At the r²SCAN level, PdSn in P63/mmc (on the lattice of AuSn) (remark: without LO-TO splitting) shows a top zone-centre optical mode of 179 cm-1.
At the r²SCAN level, intermetallic La2NiCu in Amm2 (remark: without LO-TO splitting) shows a top zone-centre optical mode of 141 cm-1.
According to r²SCAN, intermetallic PtZn2 in P-3m1 (remark: without LO-TO splitting) has a top zone-centre optical mode of 208 cm-1.
According to PBEsol, Mg2La2Sb2N in I4/mmm (remark: without LO-TO splitting) has a top zone-centre optical mode of 399 cm-1.
According to r²SCAN, KPdO6Br in P312 (remark: without LO-TO splitting) has a top zone-centre optical mode of 670 cm-1.
At the MACE-MPA-0+D3(BJ) (machine-learned potential) level, cadmium tin telluride (Cd4SnTe5) in Imm2 (remark: doubtful: it relaxed to a cell whose proportions differ from the given one's by over 8%; without LO-TO splitting) shows a top zone-centre optical mode of 157 cm-1.
According to HSE06, Cs5CuSbAs in R3m (remark: without LO-TO splitting) has a top zone-centre optical mode of 244 cm-1.
At the r²SCAN level, intermetallic Ta3AuZn2 in P4/mmm (lattice fixed to that of Ta3CuZn2) (remark: without LO-TO splitting) shows a top zone-centre optical mode of 261 cm-1.
At the PET-OMAD-S+D3(BJ) (machine-learned potential) level, YInAl2N4 in I-4 (+4.5% biaxial strain in the (001) plane) (remark: without LO-TO splitting) shows a top zone-centre optical mode of 680 cm-1.
At the MACE-MPA-0 (machine-learned potential) level, silver copper gallium oxide (AgCuGa2O4) in P-6m2 (P = 3 GPa) (remark: without LO-TO splitting) shows a top zone-centre optical mode of 678 cm-1.
According to PET-OMat-S (machine-learned potential), scandium nickel fluoride (ScNiF6) in R-3 (P = 3 GPa) (remark: without LO-TO splitting) has a top zone-centre optical mode of 608 cm-1.
According to PBEsol, sodium strontium aluminum hydride (NaSrAlH6) in F-43m (shear strain of +3% between the [001] and [110] directions) (remark: without LO-TO splitting) has a top zone-centre optical mode of 1508 cm-1.
According to GFN1-xTB (tight binding), indium gallium aluminum arsenide (InGa2Al2As5) in I-4m2 (under uniaxial strain of -3% in the [110] direction) (remark: without LO-TO splitting) has a top zone-centre optical mode of 347 cm-1.
According to r2SCAN+D3(BJ), HfW3Se7Te in P3m1 (remark: without LO-TO splitting) has a top zone-centre optical mode of 296 cm-1.
At the GFN1-xTB (tight binding) level, Zr3WSSe7 in Pm (remark: doubtful: it relaxed to a cell whose proportions differ from the given one's by over 8%; without LO-TO splitting) shows a top zone-centre optical mode of 314 cm-1.
According to r²SCAN, L21 NbFe2Al ((110) plane strained biaxially by +2%) (remark: without LO-TO splitting) has a top zone-centre optical mode of 350 cm-1.
According to PBEsol, LaTaAsO in P4/nmm (remark: without LO-TO splitting) has a top zone-centre optical mode of 441 cm-1.
At the PBEsol level, tungsten iron cobalt silicide (WFeCoSi) in F-43m (remark: without LO-TO splitting) shows a top zone-centre optical mode of 295 cm-1.
At the PBEsol level, lithium silver lead chloride (LiAgPb2Cl6) in R3 (remark: without LO-TO splitting) shows a top zone-centre optical mode of 229 cm-1.
At the rVV10 level, Nb4S5Se3 in P3m1 (remark: without LO-TO splitting) shows a top zone-centre optical mode of 365 cm-1.
According to PBEsol, Ga3Al3Sb5As in P3m1 (remark: without LO-TO splitting) has a top zone-centre optical mode of 326 cm-1.
At the HSE06 level, HfZrTi2Ni4Ge4 in Pm (remark: without LO-TO splitting) shows a top zone-centre optical mode of 298 cm-1.
At the PBEsol level, VTi2SiC4 in P3m1 (lattice fixed to that of WTi2SiC4) (remark: without LO-TO splitting) shows a top zone-centre optical mode of 732 cm-1.
According to GFN1-xTB (tight binding), CGe2Si5 in I-42m (remark: without LO-TO splitting) has a top zone-centre optical mode of 515 cm-1.